DFT results

1. PbCdNa2O4 in I-4m2, P = 3 GPa: PBEsol Hill-averaged shear modulus GH 53.68 GPa, E_VRH 136.6 GPa, C11 205.7 GPa, C12 57.83 GPa, C13 66.01 GPa
2. In2TeS in R-3m: PET-MAD-S 1.6 (machine-learned potential) Hill-averaged shear modulus GH 20.48 GPa, E_VRH 53.90 GPa, C11 74.17 GPa, C12 37.09 GPa, C13 35.49 GPa, C33 74.31 GPa